DFT results

1. FeZn$_5$ (R32): HSE06 (remark: not the ground state) lowest zone-center optical phonon frequency (negative if imaginary) -239.9 cm^-1
2. Zr$_4$ZnC$_2$Sb (P$\bar{6}$m2): PBEsol lowest zone-center optical phonon frequency (negative if imaginary) 59.69 cm^-1
3. BaNi$_2$Sn$_2$O$_7$ (I4/mmm): PBEsol (remark: not the ground state) lowest zone-center optical phonon frequency (negative if imaginary) 98.07 cm^-1
4. Be$_2$Zn$_3$Se$_4$Te (R3m): PBEsol lowest zone-center optical phonon frequency (negative if imaginary) 39.59 cm^-1
5. Rb$_2$AuCl (Cmcm), ε_[010] = -2.4%, uniaxial: r2SCAN lowest zone-center optical phonon frequency (negative if imaginary) 22.50 cm^-1
6. HfTa3CN3 (P3m1): SevenNet-l3i5 (machine-learned potential) lowest zone-center optical phonon frequency (negative if imaginary) 72.91 cm^-1
7. AlGa2NAs2 (Imm2), +2.25% uniaxial strain along [100]: LDA lowest zone-center optical phonon frequency (negative if imaginary) 65.89 cm^-1
8. GaAl$_3$PAs$_3$ (Cm), cell parameters taken from GaAl$_3$PSb$_3$: r2SCAN lowest zone-center optical phonon frequency (negative if imaginary) 81.84 cm^-1
9. BeNbOsGa (F$\bar{4}$3m): HSE06 lowest zone-center optical phonon frequency (negative if imaginary) 171.9 cm^-1
10. YScIn$_2$N$_4$ (Cmmm): MACE-MPA-0 (machine-learned potential) lowest zone-center optical phonon frequency (negative if imaginary) 102.0 cm^-1
11. RbLiZnF$_6$ (P312), +1.5% strain along [0001], no Poisson relaxation: r2SCAN lowest zone-center optical phonon frequency (negative if imaginary) 65.25 cm^-1
12. HfNiP (P-6m2), +2.4% biaxial strain in the (0001) plane: r2SCAN lowest zone-center optical phonon frequency (negative if imaginary) 125.6 cm^-1
13. ferroelectric LiTaO3 (R3c), -1.5% uniaxial strain along [0001]: PET-OMat-S (machine-learned potential) lowest zone-center optical phonon frequency (negative if imaginary) 133.5 cm^-1, lattice thermal conductivity (κ$_{xx}$ + κ$_{yy}$ + κ$_{zz}$)/3 at 300 K 6.036 W/(m K), κ$_{lat}$ ⊥ c at 300 K 5.463 W/(m K), phonon thermal conductivity along the c-axis at 300 K 7.184 W/(m K), orientation-averaged phonon thermal conductivity at 300 K for isotopically pure material 6.049 W/(m K); vs experiment: unstrained LiTaO3 (R3c): thermal conductivity 4.2 W/(m K) (single crystal), thermal conductivity 4.4 W/(m K) (298 K)
14. GaAlAsSb (Pmc2$_1$): r2SCAN lowest zone-center optical phonon frequency (negative if imaginary) 53.87 cm^-1, lattice thermal conductivity (κ$_{xx}$ + κ$_{yy}$ + κ$_{zz}$)/3 at 300 K 27.50 W/(m K), orientation-averaged phonon thermal conductivity at 300 K for isotopically pure material 28.05 W/(m K)
15. ZnHgTeSe (Cm): PBEsol lowest zone-center optical phonon frequency (negative if imaginary) 20.05 cm^-1
16. BaGaAlSe$_4$ (P4/nbm), +1.5% equibiaxial strain in (001): PBEsol lowest zone-center optical phonon frequency (negative if imaginary) 33.34 cm^-1
17. Pt$_3$Li$_2$ (P$\bar{3}$m1): PET-MAD-S 1.6 (machine-learned potential) lowest zone-center optical phonon frequency (negative if imaginary) 29.75 cm^-1
18. YSc2AlN4 (R-3m), at 3 GPa: PBEsol lowest zone-center optical phonon frequency (negative if imaginary) 142.4 cm^-1
19. Co3Ga2Ge2 (Immm): r2SCAN lowest zone-center optical phonon frequency (negative if imaginary) 95.98 cm^-1
20. NbVAl (Imma): PBEsol lowest zone-center optical phonon frequency (negative if imaginary) 97.98 cm^-1, electron-phonon coupling constant λ 0.912, electron MFP at 300 K 1.817 nm
21. NbAu$_2$ (Immm): PET-MAD-S 1.6 (machine-learned potential) lowest zone-center optical phonon frequency (negative if imaginary) 96.11 cm^-1
22. Ca$_2$RuZn$_3$ (R$\bar{3}$m): HSE06 lowest zone-center optical phonon frequency (negative if imaginary) 102.9 cm^-1
23. Ca4Nb2Se9 (P63/m): PBEsol lowest zone-center optical phonon frequency (negative if imaginary) -89.66 cm^-1
24. Ag$_2$Zn$_2$AlGaTe$_6$ (P1): HSE06 lowest zone-center optical phonon frequency (negative if imaginary) 35.10 cm^-1
25. CdSnSe2 (P4/mmm): r2SCAN lowest zone-center optical phonon frequency (negative if imaginary) 37.20 cm^-1
26. Ge$_6$SSe$_3$Te$_2$ (Pmm2): SevenNet-0 (machine-learned potential) lowest zone-center optical phonon frequency (negative if imaginary) -115.7 cm^-1
27. Li$_2$CdI$_4$ (I$\bar{4}$2m): HSE06 lowest zone-center optical phonon frequency (negative if imaginary) 37.61 cm^-1
28. Rb$_2$NbCl$_3$F (Immm): r2SCAN lowest zone-center optical phonon frequency (negative if imaginary) 40.47 cm^-1
29. Mn$_3$Mo (Immm), -2.4% equibiaxial strain in (001): r2SCAN (remark: doubtful) lowest zone-center optical phonon frequency (negative if imaginary) 121.3 cm^-1
30. cubic perovskite rubidium magnesium trichloride, +0.5% equibiaxial strain in (110): PBEsol lowest zone-center optical phonon frequency (negative if imaginary) 64.31 cm^-1, average high-frequency dielectric constant 2.906, mean long-wavelength refractive index 1.705
31. Cd$_4$Zn$_4$S$_5$Se$_3$ (P3m1): r2SCAN lowest zone-center optical phonon frequency (negative if imaginary) 19.79 cm^-1, lattice thermal conductivity (κ$_{xx}$ + κ$_{yy}$ + κ$_{zz}$)/3 at 300 K 3.745 W/(m K), κ$_{lat}$ ⊥ c at 300 K 4.143 W/(m K), orientation-averaged phonon thermal conductivity at 300 K for isotopically pure material 3.838 W/(m K)
32. PbZn$_3$Se$_2$Te$_2$ (Cm): PET-OMat-S (machine-learned potential) lowest zone-center optical phonon frequency (negative if imaginary) -93.45 cm^-1